Computed values

## the gas-phase reaction GaCl3(PMe3) → GaCl3 + PMe3
PBE0-D3(BJ) results
Ga-P distance to the leaving ligand in the reactant: 2.375 Å
total Wiberg-Mayer bond order to the leaving ligand: 0.66
relaxed force constant of the bond that breaks: 122 N/m
Bader charge on the leaving ligand in the reactant: 0.34 e
electronic dissociation energy to unrelaxed fragments: 228 kJ/mol